Simulation summary

Task: estimate the r²SCAN result for Ni₅Si₂ in Cccm.
Answer: mean Bader atomic volume of nickel 11.0 Å^3 and mean Bader atomic volume of silicon 10.5 Å^3

Q: What does r²SCAN give for Pd8Ga2Bi in C2/m?
A: The unscreened Drude plasma energy is 4.91 eV, the minimum unscreened ħω_p over polarizations is 4.36 eV, the −Re(ε)/Im(ε) at a wavelength of 633 nm is 0.37, the solar absorptivity of the opaque material is 36 %, the T_vis of a 10 nm film is 28 % and the hyperbolic bandwidth is 0.00 eV.

Q: What does r²SCAN give for Zr₂N in P3̄m1?
A: The ħω_p is 3.38 eV, the rms band velocity at the Fermi level is 3.31 ×10⁵ m/s, the product of electrical resistivity ρ and carrier mean free path λ is 16.1 ×10⁻¹⁶ Ω m², the min. plasma freq. is 3.37 eV, the maximum plasma energy ħω_p is 3.38 eV and the ρ × λ (best axis) is 15.1 ×10⁻¹⁶ Ω m².

Q: What does HSE06 + SOC give for BaGa2As2 in P21/c?
A: The largest eigenvalue of the hole effective mass tensor is 1.0 m_0, the effective hole mass for density of states calculations is 1.5 m_0 and the valence band effective density of states Nv at 300 K is 4.8e+19 per cm³.